| formula | symmetry | system | theory | remark | result |
|---|---|---|---|---|---|
| the reactant complex of the gas-phase silylation NiCl2 + SiH2Cl2 → Ni(SiHCl2)Cl + HCl | - | triplet | ωB97X-D3(BJ) | - | nickel–chlorine distance for the bond that the reaction cleaves 2.13 Å; Mayer bond order (MBO) of the Ni–Cl bond cleaved during the reaction 0.93; hydrogen–silicon distance for the bond that the reaction cleaves 1.47 Å; Mayer bond order (MBO) of the H–Si bond cleaved during the reaction 0.95; Ni–Si separation for the bond created by the reaction 3.52 Å; Ni-Si MBO (bond formed on reaction) 0.00 |
| Si(CF3)(OH)2-OSiH3 + HF Si-O bond-cleavage step in water, on a cluster model of a low-κ film or silane monolayer | - | associative pathway, 3 additional explicit waters, etchant concentration 1 mol/L | ωB97M-V/C-PCM//B3LYP-D4 | this method missed its lab check | maximum Gibbs energy rise from the reactants or any minimum to a later transition state at 25 °C 38.5 kJ mol⁻¹; per-bond log10 TST rate (rate in s⁻¹) for 1 M etchant at T = 25 °C 6.1 |
| In2O3(111) (bixbyite, Ia-3, fluorinated surface, 3.4 F/nm²) | - | reaction In* + 3 F* + Hdmae(g) → In vacancy + InF2(dmae)(g) + HF(g) (dmae = 2-dimethylaminoethoxide) at a top In atom (originally bonded to 3 O and 3 F), lateral cell area of 1.78 nm² | HSE06-D3(BJ)//r2SCAN+rVV10 | r2SCAN+rVV10 missed its lab check on which materials etch | ΔE_rxn per atom removed (overall reaction) 5.31 eV |
| the reaction Zr(CH3O)(MeCp)2* → Zr(CH3O)(MeCp)* + (MeCp)* on Al-terminated D023-ZrAl3(110) | - | - | RPBE//rev-vdW-DF2 | the barrier may be far too high, as the path may not begin at the reactant's lowest pose; no saddle was found on the path | barrier along the proposed path, relative to the adsorbed reactant 0.88 eV |
| CHF3 on the fully Si–CH3 terminated Si(111) surface | - | undissociated, 0.87 molecules/nm² | r2SCAN+rVV10 | not checked against measurements | adsorption energy, defined as E(adsorbate/surface) − E(surface) − E(free adsorbate) -0.18 eV |
| InAlP2 (P-4m2) doped with magnesium to 6.8×10²⁰ cm⁻³ (6.25% of the indium sites) | - | atomically ordered alloy, neutral dopants on a regular lattice, r2SCAN cell of the dopant-free crystal, SOC off | r2SCAN | not checked against measurements | ΔEV on doping (host-core aligned) 0.038 eV; VBM spectral weight 98 %; Mg character at the top of the valence band 0.4 %; energy shift of the bottom of the conduction band on doping, with the cores of the host atoms lined up 0.057 eV; unfolded weight at the conduction band edge Ec 99 %; percentage contribution of magnesium to the conduction band minimum (CBM) 0.5 % |
| second transition state for cleavage of the Si–O bond in the SiO2 cluster model SiF3-OSiH3 by OH⁻ in water | - | 2 further explicit waters, etchant at 1 mol/L, associative path; at this point: Si-O forms | ωB97M-V/SMD//B3LYP-D4 | - | WBI of the Si–O bond to the leaving group 0.63; IAO partial charge of the central Si 1.96 e; partial charge on the leaving oxygen from intrinsic atomic orbital analysis -1.03 e; Wiberg bond index of the forming Si–O bond 0.14 |
| amorphous indium gallium oxide with an atomic In:Ga ratio of 2:1 | - | O atom (of a hydroxyl; neighbours Ga at 1.95 Å (which has 5 O), Ga at 2.03 Å (6 O), In at 2.32 Å (5 O); H at 0.994 Å; 0.99 Å from the defect) at interstitial H (charge +1; as a hydroxyl; nearest metals Ga at 2.5 Å, Ga at 2.6 Å, Ga at 2.6 Å, In at 2.8 Å and In at 2.9 Å), broadening of 1 eV, energy axis shifted so the ZnO peak matches experiment | r2SCAN with half a core hole | such values missed their lab check; a learned potential made the glass | O K-edge onset energy (σ = 0.25 Mb) 534.42 eV; centre of gravity of the oxygen K-edge X-ray absorption spectrum over 528–548 eV 540.67 eV; X-ray absorption peak energy Ep (O K edge, 1st of 3 peaks) 536.5 eV; O K-edge absorption peak energy (2nd of 3 peaks) 540.3 eV; O K-edge absorption peak energy (3rd of 3 peaks) 542.0 eV |
| formation of Ti(CH3)Cl* and an adsorbed chlorine atom from Ti(CH3)Cl2* on silicon-terminated C49-type TiSi2(021) (Miller indices for a < c < b) | - | - | harmonic transition-state theory on r2SCAN+rVV10//rev-vdW-DF2 | the same calculation in rev-vdW-DF2 missed its lab check on barriers; the saddle has no imaginary mode on a rigid slab; the barrier may be far too high, as the path may not begin at the reactant's lowest pose; the saddle is mainly another motion than the bond's breaking | common logarithm of the rate constant of the back reaction in s⁻¹ per site, at 300 °C and unit coverages 2.9 |
| boron arsenide | F-43m, No. 216 | Be interstitial at the As-core 90° Shockley partial dislocation, Burgers vector 1/6⟨112⟩, line along ⟨110⟩, glide plane (111), core structure: glide set, with the double-period reconstruction, one defect per 13.5 Å of line | r2SCAN | - | dNN(Be), bulk, q = +2 2.07 Å; Löwdin atomic charge on Be in the bulk (q = +2) 1.60 e |
| reaction Ir(CH2CHCH2)(CO)3(g) + 1/3 NH3(g) → Ir(s) + 3/2 C2H2(g) + 3 CO(g) + 3/2 H2(g) + 1/6 N2(g) | - | - | optB88-vdW//rev-vdW-DF2 | this method missed its lab check, putting depositions too far uphill | reaction energy (electronic) 5.41 eV; reaction free energy at 200 °C with each gas at 1 bar 1.64 eV; reaction free energy at 300 °C with each gas at 1 bar 0.97 eV; reaction free energy at 400 °C with each gas at 1 bar 0.31 eV |
| tungsten diffusion in the Ru lattice | - | - | rev-vdW-DF2 | the same calculation in r2SCAN missed its lab check | relative stability of substitutional W (energy above the lowest-energy W state there) 0.00 eV; relative stability of the W_Ru–V_Ru pair (energy above the most stable W state there) 2.88 eV |
| amorphous Si3N4 with 4.3 F and 4.3 NH per nm² | - | etch step (*N)3SiF + HF(g) + NH3(g) → (*N)2SiF2 + *NH + NH3(g) (HF breaking the Si-N back bond, with NH3 as the proton's relay), at the Si that starts bonded to F at 1.58, N at 1.73, N at 1.77 and N at 1.80 Å, whose 1.80 Å bond breaks, 1.16 nm² cell | rev-vdW-DF2//r2SCAN+rVV10 | r2SCAN+rVV10 missed its lab check on barriers; a barrierless path may exist; a higher saddle may lie on the way; a lower path may exist; its edge-sharing tetrahedra may be unusually reactive; one patch of a glass that a learned potential made; one site of one small amorphous model; the saddle covers only a later part of the step; the surface is metastable, as it has a lower form | ΔE‡ relative to the initial state of the path 2.61 eV; ETS (relative to separated reactants) 0.70 eV |
| am-InGaZnO4 | - | In atom (bonded to 5 O and 1 H; to 5 O without the defect; 1.96 Å from the defect) at an O vacancy holding two H (charge 0; as one H on metal and a hydroxyl; the missing O was bonded to 3 In; nearest metals In at 2.0 Å, In at 2.2 Å, In at 2.3 Å, Zn at 3.0 Å and In at 3.2 Å) | r2SCAN | not checked against measurements; a learned potential made the glass; includes a lasting rearrangement of the glass; with the core hole its sign may differ | ΔEB(In 1s, initial state) with respect to the pristine-film In average 0.15 eV; defect-induced initial-state shift in the In 1s binding energy of the same atom 0.68 eV |
| amorphous indium zinc oxide with an atomic In:Zn ratio of 1:3 | - | O atom (bonded to 4 Zn at 1.90 to 2.02 Å), defect-free, melt-quenched sample 6 | r2SCAN | such values missed their lab check; a learned potential made the glass | C_Q(¹⁷O) 1.66 MHz; quadrupole asymmetry parameter η 0.65 |
| reaction Zr(N(CH3)2)3(Cp)* → Zr(N(CH3)2)3* + (Cp)* on Si-terminated ZrSi2(021) (axes c < a < b) | - | - | harmonic transition-state theory on optB88-vdW//rev-vdW-DF2 | the same calculation in rev-vdW-DF2 missed its lab check on barriers; the path may rise further; only an estimate, as no saddle converged | log10 of the forward rate constant in s⁻¹ at 200 °C 4.2; log10 of the forward rate constant in s⁻¹ at 300 °C 5.9; log10 of the forward rate constant in s⁻¹ at 400 °C 7.2; common logarithm of the rate constant of the back reaction in s⁻¹ per site, at 300 °C and unit coverages 1.7; log10 of the probability of reaction per surface impingement from the gas at 300 °C -2.4 |
| aluminum | Fm-3m, No. 225 | randomly distributed substitutional Nb on Al sites, 2.9 defects per 100 lattice sites | LDA on PBEsol geometries | - | N(EF) 0.41 states/(eV atom) |
| monoclinic HfO2 | P21/c | Ti on Hf's site next to Zr on Hf's site, charge -2, spin 1, about C1 symmetry, nucleus: Hf with 7 O at 2.05 to 2.25 Å, 4.02 Å from the atom with the most spin | HSE06 | - | Voronoi atomic spin population ρ 0.004 electrons; d-orbital spin population in the atom's PAW sphere 0.004 electrons |
| Al3Ni2 | P-3m1, No. 164 | vacancy-mediated migration of Sb, occupying the Al lattice site, associated with a missing Al atom | PBEsol on r2SCAN geometries | not checked against measurements; an upper bound; activation energies built on it missed their lab check | migration energy in the (001) plane 1.35 eV; upper-bound activation energy for migration in three dimensions 1.92 eV; highest transition-state energy among the impurity hops, referenced to the ground-state impurity–vacancy complex 1.14 eV |
| molybdenum (100) surface, bare before adsorption, with 20.2 × 10¹⁴ H atoms/cm² adsorbed | - | reaction H(g) → H(surface), lateral cell area of 0.79 nm² | RPBE//r2SCAN+rVV10 | r2SCAN+rVV10 missed its lab check; r2SCAN+rVV10's magnetism here may be an artefact | average reaction energy from zero to this coverage -2.76 eV |
| reaction SiN(C(CH3)(NCH3))(CH3)* → Me-amd* + Si* on Co/Si-terminated CoSi2(110) | - | Me-amd: N,N'-dimethylacetamidinate | rev-vdW-DF2 | not checked against measurements | reaction energy for separately adsorbed reactants and products 0.18 eV |
| near-interface Si dangling bond with three O back-bonds at SiO2/Si(110) | - | 4.3 Å into the amorphous SiO2 from interface 2, total charge 0, reaction: Si-H + HF → Si-F + H2 | RPBE | one path at one site in one model; not checked against measurements | backward barrier 2.49 eV |
| magnesia | - | Os atom occupying a Mg lattice site, charge +2, spin 1, about D4h symmetry, nucleus: O with 1 Os at 1.98 Å and 5 Mg at 2.17 to 2.30 Å, 1.98 Å from the atom with the most spin, mean of 2 alike | HSE06 | - | ¹⁷O A-tensor eigenvalue of smallest magnitude 7.87 MHz; oxygen-17 hyperfine interaction tensor eigenvalue with the middle absolute value -11.2 MHz; largest-magnitude principal value of the ¹⁷O hyperfine tensor -11.2 MHz; core-polarization contribution to the ¹⁷O isotropic hyperfine coupling constant 8.54 MHz |
| 4H-SiC(0001)–H (one H per topmost Si) after I substitution at 6.1 sites per nm² | - | removal of one surface atom as SiI(g), lateral cell area of 0.98 nm² | RPBE//r2SCAN+rVV10 | not checked against measurements; an upper bound; on the hexagonally stacked one of this polytype's two terraces | minimum removal energy over the sites sampled, any ligands coming from the surface 6.51 eV |
| sapphire (aluminium oxide) | - | Ta atom occupying an Al lattice site, net charge 0, spin quantum number 1, approx. C3 local symmetry | DD-PBE0 on HSE06 geometries | - | total spin population on the Al atoms 0.07 electrons; total spin population on the O atoms 0.51 electrons; total spin population on the Ta atoms 1.42 electrons |
| amorphous indium gallium oxide with an atomic In:Ga ratio of 3:1 | - | 13 O atoms (those within 4 Å of the defect) at an O vacancy (charge 0; the missing O was bonded to 4 In; nearest metals In at 1.7 Å, In at 2.2 Å, In at 2.4 Å, In at 2.8 Å and In at 3.3 Å) | r2SCAN | not checked against measurements; a learned potential made the glass; it may ionize in a larger cell | average O 1s XPS binding-energy shift (initial-state approximation, referenced to the same atoms without the defect) 0.07 eV |
| Rh | Fm-3m | Ti-O pair (Ti on Rh's site and interstitial O), 108-site supercell, 3.19 Å apart, sharing 2 host neighbours, O beside 4 Rh | PBEsol on rescaled r2SCAN geometries | not checked against measurements; the interaction reaches far, so further shells and periodic images may matter | Eb (positive if bound) -0.025 eV |
| the reactant complex of the gas-phase ligand exchange Ni(acac)2 + SiH(CH3)3 → NiH(acac) + Si(CH3)3(OC(CH3)(CHC(CH3)(O))) | - | triplet; acac: acetylacetonate | ωB97X-D3(BJ) | - | nickel–oxygen distance for the bond that the reaction cleaves 1.96 Å; Mayer bond order (MBO) of the Ni–O bond cleaved during the reaction 0.96; silicon–hydrogen distance for the bond that the reaction cleaves 1.51 Å; Mayer bond order (MBO) of the Si–H bond cleaved during the reaction 0.75; Ni–H separation for the bond created by the reaction 1.89 Å; Ni-H MBO (bond formed on reaction) 0.21 |
| acetylacetone (enol) adsorbed on GaAs(100)-(2×2), ending in As-S pairs | - | coverage 0.78 per nm², intact | ωB97M-V//r2SCAN+rVV10 | not checked against measurements | adsorption energy, defined as E(adsorbate/surface) − E(surface) − E(free adsorbate) -0.94 eV |
| molybdenum disilicide | I4/mmm, No. 139 | Mg dissolved, element-rich limits at μi = μi(pure element) or where a vacancy formation energy reaches zero, other compounds neglected | PBEsol on r2SCAN geometries | not checked against measurements; may not be converged with the cell's size; this route is in doubt | activation energy for interstitial diffusion at equilibrium under Mo-rich conditions, referenced to the most stable site 7.34 eV; activation energy for interstitial diffusion at equilibrium under Si-rich conditions, referenced to the most stable site 6.44 eV |
| monoclinic zirconium oxide | - | Mg atom occupying a Zr lattice site next to a missing O atom, charge -1, spin 1/2, on the O site with 3 Zr at a mean 2.09 Å, about C1 symmetry, nucleus: O with 4 Zr at 2.12 to 2.27 Å, 4.95 Å from the atom with the most spin | HSE06 | the sign means little, as η is near 1 | CQ(¹⁷O) -0.72 MHz; η 0.91 |
| polar o-HfO2 with 6.25% of the cations replaced by Nd and 1.56% of the O sites left vacant as compensation | - | Hf30Nd2O63 SQS (one configuration), (111) film strained biaxially by -2%, collective polarization reversal with role reversal of polar and spacer layers | r2SCAN+rVV10 | - | mean anion–cation relative displacement 0.559 Å; Z* of an anion averaged over its travel -1.95 e |